Crystal & Symmetry & Theory & Remark & off-stoichiometry residual resistivity coefficient per at.% Ni excess, for Ni-rich material with V_Si vacancies at low defect concentration [micro-ohm cm] \\
\hline
Ni1 Si2 & Fm-3m, No. 225 & r2SCAN + defect scattering theory & not checked against measurements; this defect holds the excess only below a site fraction of about 8e-03 at 400 °C; the real crystal may never be dilute in its defects & 43.5 \\